Computed values

Task: estimate the GLLB-SC result for BiAu2AsO8 in C2, no. 5 (+3% uniaxial strain parallel to [100]).
Answer: mean electron mass 1.69 m_e

Q: What does r2SCAN give for ordered Mg0.2Cd0.8Ag in P4/mmm, no. 123 (-3% (110) biaxial strain, out-of-plane dimension fixed)?
A: The mean distance to the nearest neighbour is 2.798 Å, the shortest distance from Cd to its first shell of neighbours is 2.811 Å and the longest distance from Cd to its first shell of neighbours is 3.342 Å.